DFT results

Ge3Si3N8 (P-6), (0001)-plane biaxial strain: +2.4%; GGA-PBE; me*: 0.34 m0